First-principles data

Calculations on a niobium-for-titanium substitution (NbTi) in tetragonal Ti2ZrN3 (I4/mmm) (1 out of 10) with GGA-PBEsol yield a D(E) averaged from about 0.4 eV below to about 0.4 eV above EF of 0.398 states/eV per atom.
With r²SCAN+D4, we obtain for a neutral indium-on-gallium antisite (InGa) in monoclinic In2GaAlN4 (Pm) (supercell size: 32 atoms, reference: pure elements) (remark: doubtful: it includes the strain energy of another functional's geometry) a defect formation enthalpy ΔHf of 1.02 eV.
With rev-vdW-DF2, we obtain for a two-dimensional crystal of monoclinic H4SnN2F2 (C2/m) (2-layer slab) an electron affinity of 2.93 eV.
Calculations on a neutral tin vacancy defect (VSn) (site 1 of 2) in monoclinic Sn2GeSiO8 (P2) (supercell size: 48 atoms, reference: pure elements) with GGA-PBE (remark: doubtful: it includes the strain energy of another functional's geometry) yield a defect formation enthalpy ΔHf of 10.52 eV.
With GGA-PBEsol, we obtain for a neutral zinc vacancy defect (VZn) (site 2 of 2) in 4H-ZnS (+1.6% biaxial strain in the (0001) plane, 32-atom supercell) (remark: doubtful: the moment doesn't fit the electron count, so bands are partly filled on this k-mesh) a total spin moment per cell of 0.557 μ_B and a largest on-site spin moment of 0.089 μ_B.
Calculations on AlB2-type YB2 (11-20) (6.5 Å thin film) with GGA-PBEsol yield a D(E) averaged from about 0.2 eV below to about 0.2 eV above EF of 0.612 states/eV per atom.
With GGA-PBE, we obtain for hexagonal Ta2V3Si (10-10) (P63/mmc) (4.3 Å thin film) a surface formation energy of 2.91 J/m².
With GGA-PBE, we obtain for tetragonal MgMnGe (100) (P4/nmm) (3.9 Å thin film) an average nearest-neighbor distance of 2.541 angstrom, a slab thickness d between the centres of the outermost atoms of 2.284 angstrom and a minimum nearest-neighbour distance of 2.447 angstrom.
Calculations on monoclinic ordered W0.5Mo0.5Te2 (C2/m) with PBE+D3(BJ) (remark: doubtful) yield a hole effective mass mh* harmonically averaged over directions of 1.431 m0.
With GGA-PBEsol, we obtain for the (11-20) surface of SrCdF4 (R-3m) (5.9 Å film) an ionization energy of 6.51 eV.
Calculations on orthorhombic MoMn (010) (Cmmm) (16.9 Å thin film) with GGA-PBEsol (remark: doubtful) yield a D(E) averaged from about 0.2 eV below to about 0.2 eV above EF of 1.123 states/eV per atom, a degree of spin polarisation around EF of 29.23 % and a largest on-site spin moment of 2.036 μ_B.
Calculations on Al substituting for Mg in KMgAs (P4/nmm) (1 in 8) with GGA-PBE yield a substitution energy E_sub of 1.33 eV.
With GGA-PBE, we obtain for WC-type NbN (P-6m2) a lattice constant a of 2.961 angstrom, a c lattice constant of 2.883 angstrom, a crystallographic density Dx of 8.110 g/cm^3, an average nearest-neighbor distance of 2.236 angstrom and a mean separation ⟨d⟩ between niobium and its 6 closest neighbors of 2.236 angstrom. In experiments on it, a = 2.95, c = 2.772 Å (WC type, N-deficient, NbN0.80-NbN0.90). In experiments on NbN (hexagonal), the density is 8.4 g/cm³.
With HSE06@PBE, we obtain for a two-dimensional crystal of orthorhombic PbSe (Cmcm) (3-layer slab) an ionization energy of 4.77 eV.
With GGA-PBE, we obtain for hexagonal SiC (10-10) (P63/mmc) (5.0 Å thin film) a surface formation energy of 2.58 J/m². In experiments on SiC (hexagonal, P63mc), the mean surface energy is 3 J/m².
Calculations on a neutral lithium vacancy defect (VLi) in alpha-Li2O (48-atom supercell) with optB88-vdW yield a calculated widest gap in the density of states around EF of 5.371 eV and a calculated E_gap (HOMO-LUMO) of 0.000 eV. In the lab, undoped Li2O (Fm-3m) shows a band gap of 8.0 eV (single crystal).
Calculations on cubic AgPb (110) (Pm-3m) (15.5 Å thin film) with GGA-PBE yield an average nearest-neighbor distance of 3.078 angstrom, a slab thickness d between the centres of the outermost atoms of 13.40 angstrom and a minimum nearest-neighbour distance of 3.055 angstrom.
With GGA-PBE, we obtain for L12-ordered PtFe3 (111) (8.6 Å thin film) a surface formation energy of 1.90 J/m².
With GGA-PBE, we obtain for monoclinic GaSc2AlN4 (Pm) a conduction-band effective mass of 0.34 m0.
With GGA-PBE, we obtain for orthorhombic GeZrO4 (100) (Cmmm) (13.1 Å thin film) an electron affinity of 6.55 eV.
Calculations on TaMo4 (Fmmm) with DFT-LDA yield a D(E) averaged from about 0.2 eV below to about 0.2 eV above EF of 0.519 states/eV per atom.
Calculations on a neutral zirconium vacancy defect (VZr) (site 2 of 2) in tetragonal ordered Zr0.75Ti0.25N (P4/mmm) (+0.75% biaxial strain in the (001) plane, 32-atom supercell) with GGA-PBE yield a D(E) averaged from about 0.4 eV below to about 0.4 eV above EF of 0.310 states/eV per atom.
Calculations on a (11-20)-oriented film of CaAl2Si2 (about 8 Å thick, with lithium in place of the outermost calcium) with HSE (remark: doubtful: this k-mesh is coarse for a metal) yield a WF of 5.06 eV.
Calculations on monoclinic PtNiGeSi (P21/m) with MACE-MPA-0 (machine-learned potential) yield a Hill-averaged shear modulus GH of 56.88 GPa, a polycrystalline Young's modulus (Hill) of 151.0 GPa, a ν (Hill average) of 0.328, a polycrystalline longitudinal elastic wave velocity vl of 4.685 km/s, a transverse sound velocity vt of the polycrystalline aggregate of 2.372 km/s and a Debye temperature from elastic constants of 324.2 K.
With r²SCAN, we obtain for pyrite-type GeO2 (001) (4.8 Å thin film) (remark: doubtful: it includes the strain energy of another functional's geometry) a surface formation energy of 1.38 J/m².
With DFT-LDA, we obtain for monoclinic W2MoSi6 (100) (C2/m) (17.6 Å thin film) (remark: doubtful: it includes the strain energy of another functional's geometry) a surface formation energy of 2.92 J/m².
With GGA-PBEsol, we obtain for a neutral O vacancy (2-fold site) in Ag2O3 (Fdd2) (30-atom cell) a mean outward relaxation of the nearest neighbours around the defect of -0.135 angstrom and a largest displacement magnitude among host-lattice atoms of 0.167 angstrom.
With MS2, we obtain for a neutral oxygen vacancy defect (Va_O) (next to 1 V) in tetragonal VNbMo2O10 (P4mm) (28-atom supercell) (remark: doubtful) a D(E) averaged from about 0.4 eV below to about 0.4 eV above EF of 0.226 states/eV per atom and a degree of spin polarisation around EF of -10.72 %.
With optB88-vdW, we obtain for N substituting for S (site 3 of 3) in W2S3Se (P3m1) (1 in 12) (remark: doubtful: it includes the strain energy of another functional's geometry) a substitution energy E_sub of 1.44 eV.
With MACE-MPA-0 (machine-learned potential), we obtain for a neutral gallium-on-aluminum antisite (GaAl) in cubic ordered Al0.75Ga0.25N (Pm-3m) (supercell size: 32 atoms, reference: pure elements) a defect formation enthalpy ΔHf of 2.54 eV.
With GGA-PBE, we obtain for rhombohedral PbSnSTe (11-20) (R3m) (4.3 Å thin film) (remark: doubtful: it includes the strain energy of another functional's geometry) a surface formation energy of 0.13 J/m².
With GGA-PBEsol, we obtain for δ-TiH2 (111) (Fm-3m) (12.8 Å thin film) a D(E) averaged from about 0.2 eV below to about 0.2 eV above EF of 0.720 states/eV per atom.